Computed values

4H-Ag [P6_3/mmc, #194] | MACE-MPA-0 (machine-learned potential) | c44 22.80 GPa | VRH Poisson's ratio 0.351 | longitudinal acoustic velocity (polycrystalline average) 3.430 km/s | transverse elastic wave velocity in the polycrystal 1.644 km/s | elastic-constant Debye temperature T_D 209.9 K [lab value: Ag (Fm-3m): longitudinal speed of sound = 3704 m/s (isotropic, derived from tabulated elastic moduli), transverse speed of sound = 1.6 km/s (isotropic), Debye temperature = 215 K (representative value); Ag (fcc, Fm-3m): Poisson's ratio = 0.38]
ordered ZrS0.5Se1.5 [P-3m1, #164] | PBE+D3(BJ) | c44 5.48 GPa
C1 Ge1 Pb2 [P-4m2, #115] | PET-OMat-S (machine-learned potential) | c44 27.56 GPa | VRH Poisson's ratio 0.351 | longitudinal acoustic velocity (polycrystalline average) 3.115 km/s | transverse elastic wave velocity in the polycrystal 1.492 km/s | elastic-constant Debye temperature T_D 168.5 K
wurtzite AlP [P6_3mc, #186] | GFN1-xTB (tight binding) | c44 30.81 GPa | VRH Poisson's ratio 0.272 | theoretical Vickers hardness (H_v, empirical model) 5.593 GPa | longitudinal acoustic velocity (polycrystalline average) 7.264 km/s | transverse elastic wave velocity in the polycrystal 4.069 km/s | elastic-constant Debye temperature T_D 484.8 K [lab value: AlP (F-43m): Debye temperature = 687 K (300 K); AlP (zincblende, F-43m): Vickers hardness = 9.4 GPa]
ordered GaTe0.5Se0.5 [P6_3mc, #186] | PET-MAD-S 1.6+D3(BJ) (machine-learned potential) | c44 9.10 GPa | VRH Poisson's ratio 0.243
indium sulfide InS [P6_3/mmc, #194] | SevenNet-0+D3(BJ) (machine-learned potential) | c44 8.28 GPa | VRH Poisson's ratio 0.314
niobium aluminum carbide Nb3AlC2 [P6_3/mmc, #194] | MACE-MPA-0 (machine-learned potential) | c44 127.6 GPa | VRH Poisson's ratio 0.273 | longitudinal acoustic velocity (polycrystalline average) 7.481 km/s | transverse elastic wave velocity in the polycrystal 4.183 km/s | elastic-constant Debye temperature T_D 579.9 K
TiN [Fm-3m], on the lattice of ZrN | PBEsol | c44 128.4 GPa